DFT results

UNi2Ge2 (I4/mmm) was studied in DFT (r2SCAN), where its shortest Ni–Ge distance equals 2.35 Å and its shortest U–Ni distance equals 3.14 Å. Within DFT (r2SCAN), SrPdGa (P2<sub>1</sub>/c) is found to have a shortest Pd–Ga distance of 2.48 Å and a shortest Sr–Pd distance of 3.10 Å. Within r²SCAN+rVV10, Ta<sub>3</sub>TeBr<sub>4</sub>Cl<sub>3</sub> (P3m1) is found to have a shortest Ta–Cl distance of 2.42 Å, a shortest Ta–Br distance of 2.66 Å and a shortest Ta–Te distance of 2.70 Å. Within r²SCAN+U, Zn2FeTaO6 (P21/m) is found to have a shortest Ta–O distance of 1.96 Å, a shortest Zn–O distance of 1.98 Å and a shortest Fe–O distance of 2.02 Å. Within r²SCAN+U, TiSb<sub>3</sub>(PO<sub>4</sub>)<sub>6</sub> (R3) is found to have a shortest P–O distance of 1.51 Å, a shortest Ti–O distance of 1.93 Å and a shortest Sb–O distance of 1.94 Å. Within DFT (r2SCAN), Ag<sub>2</sub>Au<sub>3</sub>Zn<sub>2</sub> (Immm) is found to have a shortest Ag–Zn distance of 2.66 Å, a shortest Au–Zn distance of 2.70 Å and a shortest Au–Au bond length of 2.86 Å. Within DFT (r2SCAN), Cu3SeS (Ama2) is found to have a shortest Cu–S distance of 2.19 Å and a shortest Cu–Se distance of 2.38 Å. Within DFT (r2SCAN), TlFeVS<sub>3</sub> (P2<sub>1</sub>/m) is found to have a shortest Fe–S distance of 2.20 Å, a shortest V–S distance of 2.45 Å and a shortest Tl–S distance of 2.99 Å. Within DFT (r2SCAN), LaMg4Ag2 (P42/mnm) is found to have a shortest Mg–Ag distance of 2.76 Å and a shortest La–Ag distance of 3.27 Å. Within DFT (r2SCAN), Ca2Pt3AuAl4 (P-4m2) is found to have a shortest Pt–Al distance of 2.46 Å, a shortest Au–Al distance of 2.53 Å and a shortest Ca–Al distance of 3.29 Å. Cs<sub>3</sub>Y<sub>3</sub>PuO<sub>8</sub> (R-3m) was studied in r²SCAN+U, where its shortest Pu–O distance equals 2.26 Å, its shortest Y–O distance equals 2.31 Å and its shortest Cs–O distance equals 3.11 Å. Within DFT (r2SCAN), Sr2PtAg (P4/mmm) is found to have a shortest Sr–Pt distance of 3.18 Å and a shortest Sr–Ag distance of 3.37 Å.